Pt2GaSi [P21/m] | PBEsol | volume per atom: 15.3 A^3/atom
Li2BaSi [P63/mmc] | PET-MAD-S 1.6 (machine-learned potential) | ΔEf: -0.30 eV atom⁻¹
PoBiBr [P3m1] | rev-vdW-DF2 | calculated direct gap Eg,dir: 0.620 eV
Hg2Mg2SSe3 [R3m] | HSE06 (remark: doubtful: it includes the strain energy of another functional's geometry) | ΔEf: -0.87 eV atom⁻¹
Bi5InSr2 [Cmmm] | rVV10 | bulk modulus: 39 GPa
CdReSr2O6 [Fm-3m] | PBEsol | volume per atom: 13.7 A^3/atom
K2BrI [P4/mmm] | PET-OMat-S (machine-learned potential) | volume per atom: 42.4 A^3/atom
Sr2Zn3Ge5 [P-4m2] | PBEsol | ΔEf: -0.28 eV atom⁻¹